Computed values

CCSD(T)//PBE0-D3(BJ) run on gas-phase reaction AlH3(OMe2) → AlH3 + Me2O finished: DH_298 (bond dissociation enthalpy) = 99.0 kJ mol⁻¹
r2SCAN-D4//PBE0-D3(BJ) run on gas-phase reaction SiCl3 → SiCl2 + Cl finished: DH_298 (bond dissociation enthalpy) = 307.1 kJ mol⁻¹
ωB97M-V//PBE0-D3(BJ) run on gas-phase reaction Zr(NMe2)3(dmp) → Zr(NMe2)3 + dmp, dmp: 3-dimethylaminopropyl (remark: not checked against measurements) finished: DH_298 (bond dissociation enthalpy) = 346.6 kJ mol⁻¹, ΔG_rxn at 298 K and 1 bar = 279 kJ mol⁻¹, ΔG_rxn at 500 K and 1 bar = 232 kJ mol⁻¹, ΔG_rxn at 700 K and 1 bar = 186 kJ mol⁻¹
r2SCAN-D4//PBE0-D3(BJ) run on the gas-phase reaction SbCl3(OMe2) → SbCl3 + Me2O (remark: not checked against measurements; a ligand is only loosely held) finished: DH_298 (bond dissociation enthalpy) = 34.0 kJ mol⁻¹
r2SCAN-D4//PBE0-D3(BJ) run on gas-phase reaction SnCl4(NMe3) → SnCl4 + NMe3 (remark: not checked against measurements) finished: DH_298 (bond dissociation enthalpy) = 76.3 kJ mol⁻¹
CCSD(T)//PBE0-D3(BJ) run on gas-phase reaction Ru(C6H6)(C4H6) → Ru(C4H6) + C6H6, C4H6: butadiene (remark: not checked against measurements) finished: DH_298 (bond dissociation enthalpy) = 328.9 kJ mol⁻¹
CCSD(T)//PBE0-D3(BJ) run on the gas-phase reaction Zn(iBu)2 → Zn(iBu) + iBu (remark: the same calculation in ωB97M-V missed its lab check) finished: DH_298 (bond dissociation enthalpy) = 305.3 kJ mol⁻¹
ωB97M-V//PBE0-D3(BJ) run on gas-phase reaction Ga(acac) → Ga + acac, acac: acetylacetonato (remark: not checked against measurements) finished: DH_298 (bond dissociation enthalpy) = 415.2 kJ mol⁻¹, ΔG_rxn at 298 K and 1 bar = 372 kJ mol⁻¹, ΔG_rxn at 500 K and 1 bar = 342 kJ mol⁻¹, ΔG_rxn at 700 K and 1 bar = 312 kJ mol⁻¹